{"compound": "an O vacancy with added H near the interface of amorphous ZrO2 on amorphous Al2O3", "system": "5.4 Å into the amorphous ZrO2 from interface 1", "method": "r2SCAN", "remark": "one site in one model; includes a wider rearrangement of the stack; its depth differs with its charge; not checked against measurements", "binding energy versus interstitial H 5.8 Å into amorphous ZrO2, positive if bound, n-type limit with E_F at the a-ZrO2 CBM [eV]": 0.82}